{"formula": "Cr4InGeC2 (10-10) surface", "sg": "P63/mmc, no. 194", "xc": "r²SCAN", "work function [eV]": 4.31}
{"formula": "Ta2Mn3Co (02-21) surface", "sg": "R-3m, no. 166", "xc": "r²SCAN", "work function [eV]": 4.36}
{"formula": "Re3Co (111) surface", "sg": "Pm-3n, no. 223", "case": "NM calculation", "xc": "GGA-PBEsol", "work function [eV]": 4.55}
{"formula": "Na4Li7Cu3SnTe9 (910) surface", "sg": "C2221, no. 20", "xc": "r²SCAN", "work function [eV]": 4.73}
{"formula": "NbSn (201) surface", "sg": "P213, no. 198", "xc": "r²SCAN", "work function [eV]": 4.29}
{"formula": "VFe2B4 (121) surface", "sg": "Immm, no. 71", "xc": "r²SCAN", "work function [eV]": 4.81}
{"formula": "CaNi3GeO8", "sg": "R-3m", "case": "(0001) surface", "xc": "r²SCAN", "work function [eV]": 2.91}
{"formula": "Th2Se3 (001) surface", "sg": "P42/nmc, no. 137", "xc": "r²SCAN", "work function [eV]": 3.50}